Calculated properties

Calculations on N2O* dissociation to NO* + N* on Cl/Mo(110) with 8.9 Cl atoms/nm² (supercell area of 1.12 nm²) with rev-vdW-DF2 (remark: this method missed its lab check on clean surfaces' barriers; the layer rearranges into a higher form than its reference, and a lower one may exist; an adsorbed state may be short-lived) yield an ETS − EIS, with the adsorbed reactant as initial state of 0.45 eV.
With optB88-vdW//rev-vdW-DF2, we obtain for the reaction CH3CH2I* → C2H5* + I* on Rh(111) precovered with 3.0 PF3 per nm² (1.01 nm² cell) (remark: the same calculation in rev-vdW-DF2 missed its lab check on clean surfaces' barriers) an ETS − EIS, with the adsorbed reactant as initial state of 0.61 eV, a reverse barrier height, Eb,rev, from products at infinite separation on the surface of 1.79 eV and a coverage-induced shift of the transition-state energy from its clean-surface value, both relative to the gas phase of 0.06 eV.
Calculations on IrH(CO)4* → Ir(CO)4* + H* on Ir(111) already carrying 5.8 × 10¹⁴ NH/cm² (supercell area of 1.03 nm²) with rev-vdW-DF2 (remark: this method missed its lab check on clean surfaces' barriers; the layer rearranges into a higher form than its reference, and a lower one may exist; an adsorbed state may be short-lived) yield an ETS − EIS, with the adsorbed reactant as initial state of 0.11 eV.
Calculations on the reaction AlCpCl2* → AlCl2* + (Cp)* on Al-terminated NiAl(100) with r2SCAN+rVV10//rev-vdW-DF2 (remark: the same calculation in rev-vdW-DF2 missed its lab check; an adsorbate's ring lies on the surface, and has nearly left its metal; the top lies below the separated reactants or products) yield an ETS − EIS, with the adsorbed reactant as initial state of -0.06 eV.